First-principles data

am-InGaZnO4, O atom (bonded to 1 In, 2 Ga and 2 Zn; 3.25 Å from the defect) at interstitial H (charge +1; as a hydroxyl; nearest metals Zn at 2.3 Å, In at 2.5 Å, Zn at 2.6 Å, Ga at 2.6 Å and Zn at 2.8 Å) / LAK on r²SCAN geometries (remark: such values missed their lab check; a learned potential made the glass) / ¹⁷O quadrupolar coupling constant C_Q 2.20 MHz